| compound | case | theory | remark | standard Gibbs free energy change at 25 °C [kJ mol⁻¹] |
|---|---|---|---|---|
| aqueous conversion of [Mg(C3H3O4)(H2O)4]⁺ (octahedral, singlet, ligand bound by 2 carboxyl O, protonated at carboxyl O) to [Mg(C3H3O4)(H2O)5]⁺ (octahedral, singlet, ligand bound by 1 carboxyl O, protonated at carboxyl O) | balanced by liquid water; ligand, in any protonation state: malonate | ωB97M-V/SMD//B3LYP-D4 with 12 explicit outer waters and a learned potential's vibrations | not checked against measurements; unsure by about 10 kJ/mol | 11.0 |
| aqueous conversion of [Ce(C6H4NO2)(H2O)7]²⁺ (capped square antiprismatic, doublet, ligand bound by 1 carboxyl O and 1 ring N) to [Ce(C6H4NO2)(H2O)8]²⁺ (capped square antiprismatic, doublet, ligand bound by 1 carboxyl O) | balanced by liquid water; ligand, in any protonation state: picolinate | LC-ωPBE-D3(BJ)/SMD//B3LYP-D4 with no outer waters | not checked against measurements | 17.2 |
| aqueous conversion of [MoO(C4H4O6)(OH)(H2O)2] (distorted octahedral, doublet, ligand bound by 1 alcohol O and 1 carboxyl O, protonated at alcohol O and carboxyl O) to [MoO(C4H4O6)(OH)(H2O)] (trigonal bipyramidal, doublet, ligand bound by 1 alcohol O and 1 carboxyl O, protonated at alcohol O and carboxyl O) | balanced by liquid water; ligand, in any protonation state: L-tartrate | ωB97M-V/SMD//B3LYP-D4 with no outer waters | not checked against measurements | -12.3 |
| aqueous conversion of [Sc(C2HO4)(H2O)5]²⁺ (distorted pentagonal bipyramidal, singlet, ligand bound by 2 carboxyl O, protonated at carboxyl O) to [Sc(C2HO4)(H2O)6]²⁺ (square antiprismatic, singlet, ligand bound by 2 carboxyl O, protonated at carboxyl O) | balanced by liquid water; ligand, in any protonation state: oxalate | r2SCAN-D4/SMD//B3LYP-D4 with no outer waters | not checked against measurements | 7.8 |
| aqueous conversion of [VCl5(H2O)]⁻ (octahedral, doublet) to [VCl5]⁻ (trigonal bipyramidal, doublet) | balanced by liquid water | ωB97M-V/SMD//B3LYP-D4 with no outer waters | not checked against measurements | 8.1 |
| the aqueous conversion of [Ru(C2H3O2)2(OH)(H2O)3] (octahedral, doublet, ligand bound by 2 carboxyl O) to [Ru(C2H3O2)2(OH)(H2O)] (octahedral, doublet, ligand bound by 4 carboxyl O) | balanced by liquid water; ligand, in any protonation state: acetate | ωB97M-V/SMD//B3LYP-D4 with no outer waters | not checked against measurements | 16.4 |
| the aqueous conversion of [Sn(SO4)(OH)(H2O)2]⁻ (distorted seesaw, singlet, ligand bound by 1 sulfuryl O) to [Sn(SO4)(OH)]⁻ (trigonal pyramidal, singlet, ligand bound by 2 sulfuryl O) | balanced by liquid water; ligand, in any protonation state: sulfate | PBE0-D3(BJ)/SMD//B3LYP-D4 with no outer waters | not checked against measurements | -10.9 |
| aqueous conversion of [Co(C6H5N3)(OH)(H2O)4]²⁺ (octahedral, singlet, ligand bound by 1 ring N, protonated at ring N) to [Co(C6H4N3)(H2O)5]²⁺ (octahedral, quintet, ligand bound by 1 ring N) | balanced by liquid water; ligand, in any protonation state: benzotriazole | LC-ωPBE-D3(BJ)/SMD//B3LYP-D4 with no outer waters | not checked against measurements | -4.0 |
| the aqueous conversion of [Sn(C3H2O4)(OH)]⁻ (distorted trigonal pyramidal, singlet, ligand bound by 2 carboxyl O) to [Sn(C3H3O4)(OH)2]⁻ (trigonal pyramidal, singlet, ligand bound by 1 carboxyl O, protonated at carboxyl O) | balanced by liquid water; ligand, in any protonation state: malonate | LC-ωPBE-D3(BJ)/SMD//B3LYP-D4 with no outer waters | not checked against measurements | 33.7 |
| aqueous conversion of [Hf(C4H2O4)(OH)2(H2O)5] (dodecahedral, singlet, ligand bound by 1 carboxyl O) to [Hf(C4H2O4)(OH)2(H2O)2] (octahedral, singlet, ligand bound by 2 carboxyl O) | balanced by liquid water; ligand, in any protonation state: maleate | ωB97M-V/SMD//B3LYP-D4 with 12 explicit outer waters and a learned potential's vibrations | not checked against measurements; unsure by about 10 kJ/mol | 18.0 |
| the aqueous conversion of [Bi(C10H12N2O8)(H2O)2]⁻ (dodecahedral, singlet, ligand bound by 2 amine N and 4 carboxyl O) to [Bi(C10H12N2O8)(H2O)]⁻ (capped trigonal prismatic, singlet, ligand bound by 2 amine N and 4 carboxyl O) | balanced by liquid water; ligand, in any protonation state: ethylenediaminetetraacetate | ωB97M-V/SMD//B3LYP-D4 with no outer waters | not checked against measurements | -7.2 |
| the aqueous conversion of [TeO(C2H5NO2)(OH)2] (seesaw, singlet, ligand bound by 1 carboxyl O, protonated at amine N) to [Te(C2H5NO2)(OH)4] (square pyramidal, singlet, ligand bound by 1 carboxyl O, protonated at amine N) | balanced by liquid water; ligand, in any protonation state: glycinate | LC-ωPBE-D3(BJ)/SMD//B3LYP-D4 with no outer waters | not checked against measurements | 29.9 |